Simulation summary

| Compound | Symmetry | Functional | Shear modulus [GPa] | Young's modulus [GPa] |
|---|---|---|---|---|
| schafarzikite-type MnSb2O4 | - | r²SCAN+U | 17 | 46 |
| Ta4CoC2 | Cmcm | DFT-r2SCAN | 137 | 352 |